Simulation summary

wurtzite GaN (P63mc), +3% shear strain between [1-100] and [0001]
functional: GFN1-xTB (tight binding)
lowest zone-center optical phonon frequency (negative if imaginary): 96.97 1/cm